Simulation summary

formula & symmetry & functional & bulk modulus [GPa] \\
\hline
Ho3ScS6 & Ia-3 & r2SCAN & 72 \\